Simulation summary

We ran r2SCAN on Ti₄Rh₂N (Fd-3m) and found that its mean Bader charge (Ti) is 1.42 e, its mean Bader charge (Rh) is -1.92 e and its mean Bader charge (N) is -1.84 e.

When BiSbO₃ (C2/c) is calculated with r2SCAN, the mean Bader charge (Bi) is 1.98 e, the mean Bader charge (Sb) is 1.86 e and the mean Bader charge (O) is -1.28 e.

When Sc2MgTiC (P4/mmm) is calculated with r2SCAN, the mean Bader charge (Sc) is 1.35 e, the mean Bader charge (Mg) is -0.05 e, the mean Bader charge (Ti) is -0.16 e and the mean Bader charge (C) is -2.49 e.

When LiTl₃Pa₂Se₆ (C2/m) is calculated with r2SCAN+rVV10, the mean Bader charge (Li) is 0.91 e, the mean Bader charge (Tl) is 0.56 e, the mean Bader charge (Pa) is 2.07 e and the mean Bader charge (Se) is -1.12 e.

When La(CN₂)Cl (P2₁/m) is calculated with r2SCAN, the mean Bader charge (La) is 2.18 e, the mean Bader charge (C) is 1.77 e, the mean Bader charge (N) is -1.60 e and the mean Bader charge (Cl) is -0.75 e.

We ran r2SCAN+rVV10 on Tl2Y2PaSe6 (C2/m) and found that its mean Bader charge (Tl) is 0.60 e, its mean Bader charge (Y) is 1.95 e, its mean Bader charge (Pa) is 2.09 e and its mean Bader charge (Se) is -1.20 e.

When C₄H₃BF₂LiNO₄ (Pnma) is calculated with r2SCAN+rVV10, the mean Bader charge (Li) is 0.91 e, the mean Bader charge (B) is 2.47 e, the mean Bader charge (C) is 1.15 e, the mean Bader charge (O) is -1.31 e, the mean Bader charge (N) is -1.39 e and the mean Bader charge (H) is 0.12 e.

When La₃Pd₄Sn₄ (Immm) is calculated with r2SCAN, the mean Bader charge (La) is 1.46 e, the mean Bader charge (Pd) is -1.07 e and the mean Bader charge (Sn) is -0.03 e.